Formula, Space group, System, Method, Remark, Result
FrYO2, P6_3/mmc, "(11-20) face, slab thickness = 3.5 Å", r2SCAN, -, mean distance to the closest neighbouring atom 2.320 Å; height difference between the highest and lowest nuclei in the film 3.225 Å; shortest interatomic distance 2.126 Å
ZrTaAlC, P6_3mc, "(10-10) face, slab thickness = 5.5 Å", r2SCAN, -, mean distance to the closest neighbouring atom 2.313 Å; height difference between the highest and lowest nuclei in the film 5.625 Å; shortest interatomic distance 2.106 Å
SrPdNiGa5, Imm2, "(010) face, slab thickness = 17.8 Å", r2SCAN, -, mean distance to the closest neighbouring atom 2.511 Å; height difference between the highest and lowest nuclei in the film 16.76 Å; shortest interatomic distance 2.262 Å
Mg4LaIr2, P4_2/mnm, "(100) face, slab thickness = 8.4 Å", r2SCAN, -, mean distance to the closest neighbouring atom 2.661 Å; height difference between the highest and lowest nuclei in the film 7.284 Å; shortest interatomic distance 2.557 Å
MoIr2, -, "(001) film, about 11 Å thick ({0001} on the underlying hexagonal axes), with Ni for the outermost Ir", PBEsol, -, mean distance to the closest neighbouring atom 2.585 Å; thickness excluding van der Waals radii 8.411 Å; first-neighbor distance from a substitutional site to the film's host atoms 2.531 Å
Ti3Ru2Sn3, P-62m, "(10-10) face, slab thickness = 18.8 Å", r2SCAN, -, mean distance to the closest neighbouring atom 2.661 Å; height difference between the highest and lowest nuclei in the film 17.31 Å; shortest interatomic distance 2.445 Å
NiAgAl3, R3m, "(11-20) face, slab thickness = 4.2 Å", r2SCAN, "doubtful: the cells may differ in a second way, such as a distortion that only some of them made, so their differences needn't come from the stated change", mean distance to the closest neighbouring atom 2.471 Å
BaPt4Si4, I4/m, "(100) face, slab thickness = 4.2 Å", r2SCAN, -, mean distance to the closest neighbouring atom 2.463 Å; height difference between the highest and lowest nuclei in the film 2.949 Å; shortest interatomic distance 2.336 Å
Y2NiIn, P4/mmm, "(110) face, slab thickness = 9.6 Å", r2SCAN, -, mean distance to the closest neighbouring atom 2.831 Å; height difference between the highest and lowest nuclei in the film 7.458 Å; shortest interatomic distance 2.635 Å
brookite titanium dioxide, -, "(010) face, slab thickness = 4.6 Å", r2SCAN, -, mean distance to the closest neighbouring atom 1.826 Å; height difference between the highest and lowest nuclei in the film 3.940 Å; shortest interatomic distance 1.810 Å
Sc5In2Al, I4/mmm, "(100) face, slab thickness = 11.1 Å", r2SCAN, -, mean distance to the closest neighbouring atom 3.042 Å; height difference between the highest and lowest nuclei in the film 9.003 Å; shortest interatomic distance 2.944 Å
RuNi4Al5, C2/m, "(100) face, slab thickness = 17.8 Å", r2SCAN, -, mean distance to the closest neighbouring atom 2.440 Å; height difference between the highest and lowest nuclei in the film 16.50 Å; shortest interatomic distance 2.333 Å
ordered SnS0.5Se0.5, Pmc2_1, "freestanding sheet, 1 layer thick", r2SCAN+rVV10, -, mean distance to the closest neighbouring atom 2.631 Å; thickness excluding van der Waals radii 2.944 Å; a-axis lattice constant 4.064 Å; unit cell dimension b 4.452 Å
CsZnBr3, C2/m, "(001) face, slab thickness = 5.8 Å", HSE06, -, mean distance to the closest neighbouring atom 2.651 Å; height difference between the highest and lowest nuclei in the film 2.905 Å; shortest interatomic distance 2.371 Å
Fe3Pt2Pd, P4/mmm, "(101) face, slab thickness = 10.4 Å", PBEsol, -, mean distance to the closest neighbouring atom 2.560 Å; height difference between the highest and lowest nuclei in the film 9.337 Å; shortest interatomic distance 2.413 Å
Hf2VZn, P4/mmm, "(110) face, slab thickness = 6.9 Å", PBEsol, doubtful, mean distance to the closest neighbouring atom 2.747 Å; height difference between the highest and lowest nuclei in the film 4.622 Å; shortest interatomic distance 2.668 Å
MgOsO4, Cmmm, "(010) face, slab thickness = 6.5 Å", r2SCAN, -, mean distance to the closest neighbouring atom 1.896 Å; height difference between the highest and lowest nuclei in the film 5.984 Å; shortest interatomic distance 1.832 Å
Co4AgSe8, F-43m, "(001) face, slab thickness = 14.9 Å", r2SCAN, -, mean distance to the closest neighbouring atom 2.346 Å; height difference between the highest and lowest nuclei in the film 13.08 Å; shortest interatomic distance 2.231 Å
TbIr2B2, Fddd, "(010) surface, 9.2 Å film", PBEsol, -, mean distance to the closest neighbouring atom 2.186 Å; height difference between the highest and lowest nuclei in the film 7.920 Å; shortest interatomic distance 1.969 Å
Mo2Co3Si4, Imm2, "(010) face, slab thickness = 17.3 Å", r2SCAN, -, mean distance to the closest neighbouring atom 2.303 Å; height difference between the highest and lowest nuclei in the film 15.57 Å; shortest interatomic distance 2.189 Å
In2Al2P3As, P3m1, "(11-20) face, slab thickness = 4.0 Å", HSE06, -, mean distance to the closest neighbouring atom 2.381 Å; height difference between the highest and lowest nuclei in the film 2.612 Å; shortest interatomic distance 2.295 Å
TiCrCl6, -, freestanding sheet, PBEsol, -, mean distance to the closest neighbouring atom 2.352 Å; thickness excluding van der Waals radii 2.709 Å; a-axis lattice constant 6.077 Å; average nearest-neighbor distance around Cr (CN = 6) 2.347 Å; average nearest-neighbor distance around Ti (CN = 6) 2.385 Å
SrCuBi, P-6m2, "(11-20) face, slab thickness = 18.2 Å", r2SCAN, -, mean distance to the closest neighbouring atom 2.862 Å; height difference between the highest and lowest nuclei in the film 16.36 Å; shortest interatomic distance 2.537 Å
Pt2AgB, P2_1/m, "(110) face, slab thickness = 12.5 Å", r2SCAN, -, mean distance to the closest neighbouring atom 2.295 Å; height difference between the highest and lowest nuclei in the film 11.32 Å; shortest interatomic distance 2.036 Å
K2PdS2, Immm, "(100) surface, 7.2 Å film", r2SCAN, -, mean distance to the closest neighbouring atom 2.595 Å; height difference between the highest and lowest nuclei in the film 5.972 Å; shortest interatomic distance 2.118 Å
Pd2B, Pnnm, "(110) surface, 10.4 Å film", r2SCAN, -, mean distance to the closest neighbouring atom 2.088 Å; height difference between the highest and lowest nuclei in the film 9.484 Å; shortest interatomic distance 2.044 Å
Na3GaI4, I4/mmm, "(100) face, slab thickness = 6.4 Å", HSE06, -, mean distance to the closest neighbouring atom 3.123 Å; height difference between the highest and lowest nuclei in the film 3.598 Å; shortest interatomic distance 3.118 Å
Ru4AuAl5, P4/mmm, "(110) face, slab thickness = 8.6 Å", r2SCAN, -, mean distance to the closest neighbouring atom 2.542 Å; height difference between the highest and lowest nuclei in the film 6.822 Å; shortest interatomic distance 2.452 Å
ordered Cd0.8Hg0.2Te, I-4m2, "(100) face, slab thickness = 9.2 Å", HSE06, -, mean distance to the closest neighbouring atom 2.786 Å; height difference between the highest and lowest nuclei in the film 7.450 Å; shortest interatomic distance 2.775 Å
Au5Cu, Amm2, "(010) face, slab thickness = 4.3 Å", r2SCAN, -, mean distance to the closest neighbouring atom 2.691 Å; height difference between the highest and lowest nuclei in the film 2.878 Å; shortest interatomic distance 2.380 Å
CoPt2Ni, R-3m, "(10-10) face, slab thickness = 7.7 Å", r2SCAN, -, mean distance to the closest neighbouring atom 2.536 Å; height difference between the highest and lowest nuclei in the film 6.979 Å; shortest interatomic distance 2.443 Å
TiW, Cmme, "(110) face, slab thickness = 7.7 Å", r2SCAN, -, mean distance to the closest neighbouring atom 2.594 Å; height difference between the highest and lowest nuclei in the film 6.290 Å; shortest interatomic distance 2.523 Å